Within Meep, on r²SCAN, MoFe2B2 (P4/mbm) (gap: HSE06) is found to have a mask's difference in best focus between two pitches of 5.8 nm and a contrast of the mask's dense lines of 94.9 %.
Within r²SCAN+U, with HSE06's ε∞, h-yttrium orthoferrite (P63cm) is found to have a static dielectric constant of 14.
Within DFT-r2SCAN, tetragonal AlTiIr2 (I4/mmm) is found to have a density of 13.33 g/cm³, an energy above competing phases of 73 meV/atom, a cohesive energy of 6.64 eV/atom and a states at Fermi level of 0.58 per eV per atom.
GaAl5 (P63/mmc) was studied in r²SCAN, for the best-conducting or the mean polarisation, where its energy of the lowest plasmon for the best-conducting or the mean polarisation equals 15.38 eV.